Computed values

Sr single atom + 2 V_S (adjacent, both top layer) in free-standing 1H-WS<sub>2</sub> monolayer / rev-vdW-DF2 on r2SCAN+rVV10 geometries (remark: not checked against measurements) / crossing barrier from the upper face to the lower face, with the landed adatom as initial state 8.98 eV / activation energy for passing through the sheet from below, starting from the landing site 9.20 eV